crystal	system	theory	remark	result
a-InGaO (In:Ga = 1:5)	O atom (bonded to 3 Ga; 3.25 Å from the defect) at an O vacancy with one H 2.2 Å away (charge -1; as H on metal; the missing O was bonded to 3 Ga; the metals nearest to the vacant site are Ga at 1.5 Å, Ga at 1.6 Å, Ga at 2.2 Å, In at 3.2 Å and Ga at 3.4 Å)	LAK on r2SCAN geometries	such values missed their lab check; a learned potential made the glass; metals trap two of the electrons, and in HSE06 such forms are almost never as stable as charge +1	C_Q(¹⁷O) 4.27 MHz
a-InGaO (In:Ga = 2:1)	O atom (bonded to 2 In and 1 Ga at 1.84 to 2.20 Å), defect-free, melt-quenched sample 6	r2SCAN with semicore states	such values missed their lab check; a learned potential made the glass	C_Q(¹⁷O) 3.58 MHz
a-InZnO (In:Zn = 1:3)	O atom (bonded to 3 In; 2.65 Å from the defect) at an O vacancy holding two H (charge 0; as two H on metals; the missing O was bonded to 1 In and 3 Zn; nearest metals In at 2.0 Å, Zn at 2.1 Å, Zn at 2.1 Å, Zn at 2.3 Å and In at 3.3 Å)	r2SCAN meta-GGA	such values missed their lab check; a learned potential made the glass	C_Q(¹⁷O) 4.88 MHz; electric field gradient asymmetry parameter 0.37
a-GaZnO (Ga:Zn = 5:1)	O atom (bonded to 2 Ga and 1 Zn; 3.46 Å from the defect) at an O vacancy (charge 0; the missing O was bonded to 3 Ga; nearest metals Ga at 1.5 Å, Ga at 1.8 Å, Ga at 2.4 Å, Zn at 3.2 Å and Ga at 3.5 Å)	HSE06 on r2SCAN geometries	such values missed their lab check; a learned potential made the glass	C_Q(¹⁷O) 5.97 MHz